First-principles data

According to r²SCAN with HSE06 band edges, the point defect O$_\text{i}$ in dibarium germanate (Ba$_2$GeO$_4$) [No. 14] has a zero phonon line (electron capture at charge -1) of 3.14 eV, a relaxation energy (electron capture at charge -1) of 1.83 eV, a mean phonon energy (electron capture at charge -1) of 60 meV, a lower bound on the Huang Rhys factor (electron capture at charge -1) of 30.7, a classical barrier to nonradiative capture (electron capture at charge -1) of 0.23 eV and an emission peak if radiative (electron capture at charge -1) of 1.31 eV.